Computed values

bare TiN(100), reaction Ru(acac)2(CO)2 → C12H13O6Ru* + H* (by C-H scission, with the H going to the surface's N; Ru(acac)2(CO)2 = bis(acetylacetonato)dicarbonylruthenium) at a full inhibitor layer of bis(dimethylamino)dimethylsilane (bound by SiMe2(NMe2)2 → SiC4H12N* + C2H6N*; 1.1 per nm²), less one molecule per cell,, 1.78 nm² cell, gas at 10 Pa by transition-state theory on r²SCAN+rVV10 (remark: not checked against measurements; the product can fall back, so it assumes a further step that takes 1 s; with estimated vibrations) => log10 of the net rate per site in s⁻¹, ignoring competing reactions (150 °C) -12.6, log10 of the net rate per site in s⁻¹, ignoring competing reactions (250 °C) -10.3, log10 of the net rate per site in s⁻¹, ignoring competing reactions (350 °C) -8.7